At the PBEsol ΔSCF on r2SCAN+rVV10 geometries level, a Si atom (bonded to C and 3 Cl) of intact adsorbed Si(nPr)Cl3 on 0.25 ML O(hcp)/Ru(0001)-(2×2) (adsorbed at an areal density of 0.99/nm²) (remark: its lab check passed, but had no case like this; at best metastable, as a reacted form is lower) shows a BE(Si 2p3/2) relative to the Fermi edge with single-line experimental calibration of 102.51 eV. According to PBEsol ΔSCF on r2SCAN+rVV10 geometries, a surface Mo atom (bonded to H and 10 Mo; level with the adsorbate-free surface's top heavy atom; one of 2 alike) beside reacted H2O (split into OH (on Mo) and H (on Mo)) on clean Mo(110) (adsorbed at an areal density of 0.89/nm²) (remark: other products may be lower) has a BE(Mo 3d5/2) relative to the Fermi edge with single-line experimental calibration of 227.65 eV and an EB(Mo 3d5/2) − EB(substrate Mo 3d5/2) of -0.25 eV. At the r²SCAN level, S on the O site in periclase (magnesium monoxide) (N↑ − N↓ equivalent to 0 μB at q = +4 and 1 μB at q = +3) (remark: one charge is never the lowest (negative U); the spin is unsure; an unsure charge correction; one vibration describes it poorly; one charge would lose its carrier to a band; from an extrapolated curve; such barriers missed their lab check, and real ones can be far lower) shows a classical barrier for electron capture at charge state +4 (configuration-coordinate diagram) of 1.30 eV, a Marcus electron-capture barrier, q = +4 of 0.51 eV and a Marcus hole-capture barrier, q = +3 of 0.97 eV. At the PBEsol on r2SCAN geometries level, slip by [10-1] on (010) in hafnium disilicide (HfSi₂) (Cmcm) (slip between adjacent atomic layers 1.55 Å apart, cell setting with c < a < b) (remark: not checked against measurements) shows an unstable stacking energy, atoms relaxed laterally as well as along the fault normal of 1477 mJ/m². At the ωB97M-V/SMD//B3LYP-D4 level, the aqueous cleavage of the Ga-O bond of Ga(OH)2(H2O)-OIn(OH)2(H2O) (a cluster model of an oxide of In, Ga, Zn or Sn, such as IGZO or ITO) by HF2⁻ (3 further explicit waters, etchant at 1 mol/L, a path on which the metal first binds the new group) (remark: this method missed its lab check; includes the metal's uptake of water; the metal may hold too few waters; forms with a further bridge, which can be much lower, were left out) shows a ΔEel(separated reactants → reactant complex) of -137.5 kJ/mol, an electronic energy of TS1 (Ga–F bond formation) relative to the isolated reactants of -119.9 kJ/mol, a ΔE_elec of Int1 (incoming non-aqua ligand coordinated to the metal, bond not yet cleaved) relative to infinitely separated reactants of -123.1 kJ/mol, an electronic energy of transition state 2, where the gallium–fluorine bond forms, relative to infinitely separated reactants of -119.2 kJ/mol, an electronic energy ΔE of intermediate 2 measured from the isolated reactants, with the bond retained and a new non-aqua ligand on the metal of -138.2 kJ/mol and an electronic energy ΔE of the product complex referenced to the free reactants of -107.7 kJ/mol. According to scalar-relativistic PBE0, the Ag + I system (two neutral atoms in free space) (lowest-lying state found, measured from the free-atom dissociation limit) (remark: not checked against measurements) has an interatomic potential at 0.35 Å of 9217.7 eV, an interatomic potential at 0.4 Å of 6404.3 eV, an interatomic potential at 0.45 Å of 4648.0 eV, an interatomic potential at 0.5 Å of 3455.1 eV, an interatomic potential at 0.6 Å of 1961.0 eV and an interatomic potential at 0.7 Å of 1138.2 eV. According to r²SCAN, O interstitial defect in a low-density amorphous InGaZnO₄ network (5.24 g cm⁻³) (at a site where it rests at charge 0 as a peroxide ion, with O bonded to Ga at 1.99 Å, In at 2.21 Å, and O bonded to Zn at 2.07 Å, In at 2.25 Å, Zn at 2.29 Å) (remark: a learned potential made the glass; not checked against measurements, and a related check on crystals missed; one site in one model; includes a lasting rearrangement of the glass) has a (0/2-) thermodynamic transition level above the valence band edge of 0.39 eV. At the PBEsol (partly with r2SCAN force constants) + T-matrix and Boltzmann transport level, interstitial Cu in zinc-blende InP (F-43m) (charge +1, no free-carrier scattering, 1e20 defects/cm³) (remark: the same calculation in r2SCAN missed its lab check on dopants that give free carriers; the defect's scattering is probably a little low; rough, as an atom is too loosely held to be harmonic) shows a loss of lattice thermal conductivity (LTC) at 300 K of 58 % and a thermal resistivity increment ΔW (300 K) of 28 m K/kW. According to ωB97X-D3(BJ), the gas-phase reaction MoCl5 + Si(CH3)(OSiH3)3 → Mo(CH3)Cl4 + SiCl(OSiH3)3 (second reactant: a molecular model of a methyl; surface modeled: a low-k organosilicate) has a reaction entropy ΔSr (298 K, 1 bar) of 30.9 J/(mol K) and a ΔZPE_rxn of -2.2 kJ/mol. According to transition-state theory on PBE0-D3(BJ), the gas-phase reaction GeH4 + NH3 → GeH3(NH2) + H2 (remark: not checked against measurements; the barrier from the reactants' complex may be much higher) has a lg(k′/s⁻¹) at 200 °C and 100 Pa coreactant partial pressure, pseudo-first-order of -18.4, a lg(k′/s⁻¹) at 300 °C and 100 Pa coreactant partial pressure, pseudo-first-order of -14.4 and a lg(k′/s⁻¹) at 400 °C and 100 Pa coreactant partial pressure, pseudo-first-order of -11.7. At the HSE06 (partly with r2SCAN force constants) + T-matrix and Boltzmann transport level, a substitutional Pt impurity in diamond cubic elemental silicon (q = +1, 1 unpaired spin, defect density 1e20 cm⁻³, without phonon-carrier scattering) (remark: the same calculation in r2SCAN missed its lab check on dopants that give free carriers; leaves out scattering by the defect's spin or reorientation; rough, as its electronic state depends on the k-points) shows an average phonon-defect scattering rate at 1 THz due to force-constant changes only of 4.1 ns⁻¹, an average phonon-defect scattering rate at 1.5 THz due to force-constant changes only of 50 ns⁻¹, an average phonon-defect scattering rate at 2 THz due to force-constant changes only of 630 ns⁻¹, an average phonon-defect scattering rate at 3 THz due to force-constant changes only of 100 ns⁻¹, an average phonon-defect scattering rate at 4 THz due to force-constant changes only of 110 ns⁻¹ and an average phonon-defect scattering rate at 6 THz due to force-constant changes only of 110 ns⁻¹. According to PBEsol, Rh-vacancy-assisted migration of Rh-site Re in face-centered cubic metallic rhodium (path: the lowest for long-range travel) (remark: a rival form or path lies close; this method missed its lab check) has a lowest principal value of the migration dipole tensor, P_saddle − ⟨P_ground⟩ with the ground state averaged over its orientations (positive when it dilates the lattice) of -0.9 eV, a ΔP2 (ΔP1 ≤ ΔP2 ≤ ΔP3), principal values of the saddle-point elastic dipole minus the orientation-averaged ground-state dipole, positive = expansive of 2.1 eV and a maximum eigenvalue of the elastic dipole difference P_saddle − ⟨Pgs⟩, with ⟨ ⟩ the average over orientations (positive = expansive) of 12.8 eV. At the r²SCAN level, an O atom (bonded to 1 In and 3 Zn; 3.35 Å from the defect) at an O vacancy holding one H (charge -1; as H on metal; the missing O was bonded to 1 In, 2 Ga and 1 Zn; nearest metals Ga at 1.3 Å, In at 1.7 Å, Zn at 2.7 Å, Ga at 3.1 Å and Zn at 3.3 Å) in amorphous In-Ga-Zn oxide (In:Ga:Zn = 2:1:3) (remark: such values missed their lab check; a learned potential made the glass; metals trap two of the electrons, and in HSE06 such forms are almost never as stable as charge +1) shows a ¹⁷O quadrupolar coupling constant C_Q of -3.24 MHz and an asymmetry parameter of the nuclear quadrupole interaction of 0.51. According to rev-vdW-DF2 on r2SCAN+rVV10 geometries, the reaction Al-O + CH3OH → Al-OCH3 + H-O of one molecule with one Al-O bond in amorphous Al2O3 (at one 1.81 Å bond picked as typical, with the attacked Al bonded to 4 O, and the leaving O to 4 Al at angles of 105°, 106° and 109° to the bond) (remark: the same calculation in r2SCAN+rVV10 missed its lab check on reaction energies; a learned potential made the glass; other bonds change too; the search is unsure in glasses with a metal; includes a lasting rearrangement of the glass) has an energy change on reaction, starting from the free gas and the gas-free glass (negative when favoured) of 4.18 eV. According to HISS, an interstitial N₂ molecule in 3:1:1 amorphous In-Ga-Zn oxide (ratio In:Ga:Zn) (at a void-edge site hosting molecular N₂ at q = 0, neither N coordinated to a metal, EF = EC, N₂ gas reference) (remark: a learned potential made the glass; not checked against measurements; without dispersion; one site in one model) has a formation energy in charge state 0 of 0.74 eV. According to r2SCAN+rVV10, a slab model of the monoclinic HfO₂ (001) surface (P21/c, free-standing, 2 cation layers) (2 H₂O adsorbed on each surface per 26 Å² cell) (remark: not checked against measurements) has a CN_eff (cation layer 1 from the surface, two-face average) of 6.6.